Computed values

According to r2SCAN, (O₂)_i in amorphous In–Ga–Zn–O (In:Ga:Zn = 1:1:2) (charge q = 0, triplet-state O₂, no bonds from either O to metal cations) (remark: a learned potential made the glass) has a d(O–O) of 1.207 Å, a highest harmonic wavenumber of the defect with the host atoms frozen of 1576 1/cm and a mean Bader atomic charge Q_B of the specified O atoms of -0.04 e. At the r2SCAN level, the O₂ interstitial in amorphous InGaZnO₄ (charge q = 0, triplet-state O₂, no bonds from either O to metal cations) (remark: a learned potential made the glass) shows a d(O–O) of 1.207 Å, a highest harmonic wavenumber of the defect with the host atoms frozen of 1594 1/cm and a mean Bader atomic charge Q_B of the specified O atoms of -0.03 e. At the r2SCAN level, a-In-Zn-O (In:Zn = 1:5) containing an O_i defect (charge 0, as a peroxide ion, with O bonded to Zn at 2.05 Å, In at 2.39 Å, and O bonded to Zn at 2.03 Å, Zn at 2.22 Å) (remark: a learned potential made the glass) shows a d(O–O) of 1.505 Å, a highest harmonic wavenumber of the defect with the host atoms frozen of 826 1/cm and a mean Bader atomic charge Q_B of the specified O atoms of -0.73 e. According to r2SCAN, holes self-trapped as a peroxide in the +2 charge state in amorphous indium gallium oxide (In:Ga atomic ratio 1:1) (charge +2, as a peroxide ion, with O bonded to Ga at 1.88 Å, and O bonded to Ga at 1.88 Å, In at 2.16 Å) (remark: a learned potential made the glass) has a d(O–O) of 1.472 Å, a highest harmonic wavenumber of the defect with the host atoms frozen of 910 1/cm and a mean Bader atomic charge Q_B of the specified O atoms of -0.69 e. According to r2SCAN, an interstitial O2 molecule in amorphous In-Ga-Zn oxide (In:Ga:Zn = 10:1:1) (charge -1, as a superoxide ion, with O bonded to In at 2.39 Å, In at 2.56 Å, and O bonded to In at 2.33 Å, In at 2.48 Å) (remark: a learned potential made the glass) has a d(O–O) of 1.334 Å, a highest harmonic wavenumber of the defect with the host atoms frozen of 1135 1/cm and a mean Bader atomic charge Q_B of the specified O atoms of -0.43 e. According to r2SCAN, a-Ga-Zn-O (Ga:Zn = 5:1) containing an O_i defect (charge 0, as a peroxide ion, with O bonded to Zn at 2.05 Å, Ga at 2.11 Å, Ga at 2.34 Å, and O bonded to Ga at 1.83 Å) (remark: a learned potential made the glass) has a d(O–O) of 1.465 Å, a highest harmonic wavenumber of the defect with the host atoms frozen of 943 1/cm and a mean Bader atomic charge Q_B of the specified O atoms of -0.71 e. At the r2SCAN level, interstitial molecular O₂ in amorphous gallium zinc oxide (Ga:Zn = 1:2) (charge q = 0, triplet-state O₂, no bonds from either O to metal cations) (remark: a learned potential made the glass) shows a d(O–O) of 1.208 Å, a highest harmonic wavenumber of the defect with the host atoms frozen of 1581 1/cm and a mean Bader atomic charge Q_B of the specified O atoms of -0.03 e. At the r2SCAN level, an interstitial O2 molecule in amorphous In-Ga-Zn oxide (In:Ga:Zn = 2:1:2) (charge -2, as a peroxide ion, with O bonded to Zn at 2.00 Å, In at 2.28 Å, and O bonded to Zn at 1.97 Å, In at 2.25 Å) (remark: a learned potential made the glass; in a larger cell the conduction band may take its electrons) shows a d(O–O) of 1.463 Å, a highest harmonic wavenumber of the defect with the host atoms frozen of 907 1/cm and a mean Bader atomic charge Q_B of the specified O atoms of -0.70 e. At the r2SCAN level, (O₂)_i in amorphous In–Ga–Zn–O (In:Ga:Zn = 5:1:6) (charge -1, as a superoxide ion, with O bonded to Zn at 2.19 Å, In at 2.59 Å, and O bonded to Zn at 2.05 Å) (remark: a learned potential made the glass) shows a d(O–O) of 1.326 Å, a highest harmonic wavenumber of the defect with the host atoms frozen of 1178 1/cm and a mean Bader atomic charge Q_B of the specified O atoms of -0.40 e. At the r2SCAN level, the O₂ interstitial in amorphous Ga₂O₃ (charge -1, as a superoxide ion, with O bonded to Ga at 1.91 Å, and O bonded to Ga at 2.13 Å) (remark: a learned potential made the glass) shows a d(O–O) of 1.322 Å, a highest harmonic wavenumber of the defect with the host atoms frozen of 1169 1/cm and a mean Bader atomic charge Q_B of the specified O atoms of -0.36 e. At the r2SCAN level, interstitial molecular O₂ in amorphous indium gallium oxide (In:Ga = 1:2) (charge q = 0, triplet-state O₂, no bonds from either O to metal cations) (remark: a learned potential made the glass) shows a d(O–O) of 1.211 Å, a highest harmonic wavenumber of the defect with the host atoms frozen of 1528 1/cm and a mean Bader atomic charge Q_B of the specified O atoms of -0.08 e. At the r2SCAN level, self-trapped holes (a peroxide at charge +2) in amorphous In-Ga-Zn oxide (In:Ga:Zn = 3:1:1) (charge +2, as a peroxide ion, with O bonded to In at 2.21 Å, In at 2.30 Å, In at 2.35 Å, and O bonded to Zn at 1.96 Å, In at 2.15 Å) (remark: a learned potential made the glass; the holes would rather be in the valence band) shows a d(O–O) of 1.487 Å, a highest harmonic wavenumber of the defect with the host atoms frozen of 850 1/cm and a mean Bader atomic charge Q_B of the specified O atoms of -0.70 e. At the r2SCAN level, O at an interstitial site in amorphous In-Ga-Zn oxide (In:Ga:Zn = 4:2:3 at. ratio) (charge 0, as a peroxide ion, with O bonded to Zn at 1.91 Å, Zn at 2.05 Å, and O bonded to In at 2.13 Å, In at 2.28 Å, In at 2.52 Å) (remark: a learned potential made the glass) shows a d(O–O) of 1.452 Å, a highest harmonic wavenumber of the defect with the host atoms frozen of 938 1/cm and a mean Bader atomic charge Q_B of the specified O atoms of -0.70 e. According to r2SCAN, an interstitial O2 molecule in amorphous In-Ga-Zn oxide (In:Ga:Zn = 2:1:1) (charge 0, as a triplet O2 molecule, with O bonded to In at 2.54 Å, In at 2.57 Å, and O bonded to no metal) (remark: a learned potential made the glass) has a d(O–O) of 1.215 Å, a highest harmonic wavenumber of the defect with the host atoms frozen of 1466 1/cm and a mean Bader atomic charge Q_B of the specified O atoms of -0.09 e. According to r2SCAN, an interstitial O2 molecule in amorphous In-Ga oxide (In:Ga = 2:1) (charge -2, as a peroxide ion, with O bonded to Ga at 1.92 Å, Ga at 2.24 Å, In at 2.30 Å, and O bonded to In at 2.20 Å, In at 2.29 Å, In at 2.38 Å) (remark: a learned potential made the glass) has a d(O–O) of 1.482 Å, a highest harmonic wavenumber of the defect with the host atoms frozen of 846 1/cm and a mean Bader atomic charge Q_B of the specified O atoms of -0.72 e. At the r2SCAN level, O at an interstitial site in amorphous In-Ga-Zn oxide (In:Ga:Zn = 1:3:6 at. ratio) (charge 0, as a peroxide ion, with O bonded to Ga at 1.94 Å, Ga at 1.97 Å, Zn at 2.35 Å, and O bonded to Zn at 2.06 Å, Zn at 2.32 Å, Zn at 2.49 Å) (remark: a learned potential made the glass; the holes would rather be in the valence band) shows a d(O–O) of 1.496 Å, a highest harmonic wavenumber of the defect with the host atoms frozen of 853 1/cm and a mean Bader atomic charge Q_B of the specified O atoms of -0.73 e. According to r2SCAN, (O₂)_i in amorphous In–Ga–Zn–O (In:Ga:Zn = 2:1:3) (charge 0, as a triplet O2 molecule, with O bonded to In at 2.63 Å, and O bonded to no metal) (remark: a learned potential made the glass) has a d(O–O) of 1.227 Å, a highest harmonic wavenumber of the defect with the host atoms frozen of 1420 1/cm and a mean Bader atomic charge Q_B of the specified O atoms of -0.12 e. According to r2SCAN, interstitial O in amorphous In-Ga-Zn oxide (In:Ga:Zn = 2:3:1) (charge 0, as a peroxide ion, with O bonded to Ga at 1.97 Å, In at 2.33 Å, In at 2.58 Å, and O bonded to In at 2.29 Å, In at 2.43 Å) (remark: a learned potential made the glass) has a d(O–O) of 1.500 Å, a highest harmonic wavenumber of the defect with the host atoms frozen of 837 1/cm and a mean Bader atomic charge Q_B of the specified O atoms of -0.72 e.